La2RuPd3As4 (P-4m2) was studied in r2SCAN, where its total magnetic moment per atom equals 0.00 μ_B/atom.

Within r2SCAN+U, hexagonal BaCo(CO$_{3}$)F$_{2}$ (P6$_{3}$, no. 173) is found to have a total magnetic moment per atom of 0.00 μ_B/atom.

tetragonal Li$_{2}$CeMoO$_{4}$ (I-4m2, no. 119) was studied in r2SCAN+U, where its total magnetic moment per atom equals 0.00 μ_B/atom.

tetragonal MnHf(AsO$_{4}$)$_{2}$ (I-4m2, no. 119) was studied in r2SCAN+U, where its total magnetic moment per atom equals 0.00 μ_B/atom.